Simulation summary

r²SCAN predicts that tetragonal K2HgSiSe4 in I-42m (+2.4% uniaxial strain along [001], other dimensions held) has a static dielectric constant ε0 of 12.4.
r²SCAN predicts that Mg2CdZnS4 in P-42m has a static dielectric constant ε0 of 7.5.
PBEsol+D3(BJ)-ATM gives tetragonal Mg2Sc2N2SO in I4/mmm (remark: doubtful) a static dielectric constant ε0 of 155.2.
r²SCAN gives ScGaZnO4 in R3m (-0.75% biaxial strain in the (0001) plane) a static dielectric constant ε0 of 14.1.
GGA-PBEsol predicts that tetragonal RbLiCdSe2 in I-4m2 has a static dielectric constant ε0 of 11.2.
SOGGA gives trigonal SrMg2AsP in P3m1 (1 + 1 superlattice) a static dielectric constant ε0 of 14.6.
GGA-PBEsol gives trigonal Rb2KAt3 in P-3m1 a static dielectric constant ε0 of 5.6.
GGA-PBEsol gives rhombohedral BaMg2As2O8 in R-3 a static dielectric constant ε0 of 11.9.
GGA-PBEsol predicts that GaAl2P2Sb in I-4m2 (remark: doubtful) has a static dielectric constant ε0 of 12.9.
Measurements on unstrained ZnS (phase not stated) find a static permittivity of 8.3 (bulk value). r²SCAN gives 8H-ZnS (-0.8% biaxial strain in the (11-20) plane) a static dielectric constant ε0 of 8.4.
r2SCAN+D3(BJ)-ATM predicts that tetragonal TiSnO4 in I4_1md has a static dielectric constant ε0 of 81.9.
r2SCAN+D3(BJ) gives trigonal RbTlS in P3m1 a static dielectric constant ε0 of 9.3.